[DFT (PBEsol)] InGaAsSb (#25), uniaxial strain ε = -2.25% along [010]: longest distance from In to its first shell of neighbours = 2.773 Å, mean transverse strain = 0.586 %
[WC] α-Co (#194): magnetic moment = 1.59 μB per atom; vs experiment: saturation moment per atom = 1.71 μB (hexagonal, low temperature)